Calculated properties

With HSE06 hybrid DFT, we obtain for a (100)-oriented Ag₂HgGeTe₄ surface in I-42m, no. 121 (15.8 Å film) a CBM depth below vacuum of 4.82 eV.